Ta4MoW (Cmmm); EAM (force field); shear modulus (Hill average) 84.98 GPa; Young's modulus (Hill average) 225.7 GPa; highest zone-centre vibration of the computed cell 205.0 cm⁻¹; energy of mixing from Ta5W and Mo5W in the Cmmm structure -29.71 meV/atom; Poisson's ratio (Hill average) 0.328; longitudinal speed of sound in a polycrystal 4.527 km/s
orthorhombic yttrium rhodium boride (YRh$_{2}$B$_{2}$) (Fddd, no. 70); PET-OMAD-S (machine-learned potential); shear modulus (Hill average) 24.34 GPa; Young's modulus (Hill average) 69.86 GPa; Poisson's ratio (Hill average) 0.435; longitudinal speed of sound in a polycrystal 5.302 km/s; transverse speed of sound in a polycrystal 1.798 km/s; elastic Debye temperature 252.9 K
orthorhombic lutetium indium gallium nitride (Lu$_{2}$InGaN$_{4}$) (Amm2, no. 38); DFT-LDA; shear modulus (Hill average) 43.55 GPa; Young's modulus (Hill average) 118.9 GPa; Poisson's ratio (Hill average) 0.365; longitudinal speed of sound in a polycrystal 4.913 km/s; transverse speed of sound in a polycrystal 2.262 km/s
Sc2CuAl3 (P-6m2); MACE-MPA-0 (machine-learned potential); shear modulus (Hill average) 59.43 GPa; Young's modulus (Hill average) 141.8 GPa; Poisson's ratio (Hill average) 0.193; longitudinal speed of sound in a polycrystal 6.542 km/s; transverse speed of sound in a polycrystal 4.034 km/s; elastic Debye temperature 507.8 K
rhombohedral Na$_{2}$SiTeO$_{6}$ (R3, no. 146); GGA-PBEsol; shear modulus (Hill average) 50.15 GPa; Young's modulus (Hill average) 127.6 GPa; elastic constant C11 256.1 GPa; elastic constant C12 98.94 GPa; elastic constant C13 27.10 GPa
trigonal HfTa$_{3}$C$_{2}$N$_{2}$ (P3m1, no. 156); MACE-MPA-0 (machine-learned potential); shear modulus (Hill average) 133.6 GPa; Young's modulus (Hill average) 347.0 GPa; elastic constant C11 486.1 GPa; elastic constant C12 196.9 GPa; elastic constant C13 171.3 GPa; elastic constant C33 531.5 GPa
tetragonal tantalum aluminum germanide (Ta$_{4}$AlGe) (I422, no. 97); PET-MAD-S 1.6 (machine-learned potential); shear modulus (Hill average) 96.36 GPa; Young's modulus (Hill average) 243.9 GPa; elastic constant C11 269.9 GPa; elastic constant C12 124.1 GPa; elastic constant C13 117.6 GPa; elastic constant C33 302.1 GPa
monoclinic GaAl$_{2}$N$_{2}$P (Cm, no. 8); PET-OMat-S (machine-learned potential); shear modulus (Hill average) 83.84 GPa; Young's modulus (Hill average) 208.0 GPa; Poisson's ratio (Hill average) 0.240; Vickers hardness (empirical estimate) 12.66 GPa; longitudinal speed of sound in a polycrystal 8.157 km/s; transverse speed of sound in a polycrystal 4.768 km/s
monoclinic Ag$_{2}$In$_{2}$SeS$_{3}$ (C2, no. 5); PET-OMat-S (machine-learned potential); shear modulus (Hill average) 15.74 GPa; Young's modulus (Hill average) 42.71 GPa; highest zone-centre vibration of the computed cell 292.2 cm⁻¹; energy of mixing from AgInSe2 and AgInS2 in the I-42d structure 1.889 meV/atom; Poisson's ratio (Hill average) 0.357; longitudinal speed of sound in a polycrystal 3.784 km/s
rhombohedral NaSrSCl (R3m, no. 160); PET-OMat-S (machine-learned potential); shear modulus (Hill average) 14.10 GPa; Young's modulus (Hill average) 35.62 GPa; elastic constant C11 56.18 GPa; elastic constant C12 18.44 GPa; elastic constant C13 11.75 GPa; elastic constant C33 36.41 GPa
tetragonal TiGeO$_{4}$ (I$\bar{4}$m2, no. 119); r²SCAN; shear modulus (Hill average) 78.67 GPa; Young's modulus (Hill average) 209.1 GPa; highest zone-centre vibration of the computed cell 833.6 cm⁻¹; energy of mixing from TiO2 and GeO2 in the I41/amd structure 14.78 meV/atom; Poisson's ratio (Hill average) 0.329; longitudinal speed of sound in a polycrystal 8.170 km/s
monoclinic BaSrCa$_{2}$Au$_{4}$Zn$_{4}$ (C2/m, no. 12); PET-MAD-S 1.6 (machine-learned potential); shear modulus (Hill average) 15.31 GPa; Young's modulus (Hill average) 41.18 GPa; highest zone-centre vibration of the computed cell 185.1 cm⁻¹; energy of mixing from BaCaAu2Zn2 and SrCaAu2Zn2 in the P-3m1 structure 4.769 meV/atom; Poisson's ratio (Hill average) 0.345; longitudinal speed of sound in a polycrystal 2.889 km/s
orthorhombic CaHN (Pnma, no. 62); PET-MAD-S 1.6 (machine-learned potential); shear modulus (Hill average) 42.07 GPa; Young's modulus (Hill average) 101.5 GPa; Poisson's ratio (Hill average) 0.206; longitudinal speed of sound in a polycrystal 6.492 km/s; transverse speed of sound in a polycrystal 3.950 km/s; elastic Debye temperature 578.8 K
tetragonal RbMg$_{4}$P$_{2}$Sb (P4/mmm, no. 123); PET-OMat-S (machine-learned potential); shear modulus (Hill average) 10.05 GPa; Young's modulus (Hill average) 26.69 GPa; elastic constant C11 72.43 GPa; elastic constant C12 10.65 GPa; elastic constant C13 8.95 GPa; elastic constant C33 39.75 GPa
monoclinic ordered PbS$_{0.8}$Se$_{0.2}$ (C2/m, no. 12); DFT-LDA; shear modulus (Hill average) 36.11 GPa; Young's modulus (Hill average) 91.14 GPa; Poisson's ratio (Hill average) 0.262; longitudinal speed of sound in a polycrystal 3.681 km/s; transverse speed of sound in a polycrystal 2.091 km/s; elastic Debye temperature 236.7 K
trigonal calcium lanthanum copper arsenide (CaLaCu$_{2}$As$_{2}$) (P$\bar{3}$m1, no. 164); GGA-PBEsol; shear modulus (Hill average) 50.91 GPa; Young's modulus (Hill average) 126.2 GPa; elastic constant C11 180.9 GPa; elastic constant C12 57.58 GPa; elastic constant C13 43.47 GPa; elastic constant C33 104.1 GPa